DFT results

- orthorhombic Nb10SeO3 [Amm2, No. 38]: r²SCAN+D3(BJ) (remark: doubtful: the cell and its end members may not have kept one structure) mixing energy relative to Nb5O2 and Nb5Se2 in the I4/mmm structure 61.30 meV per atom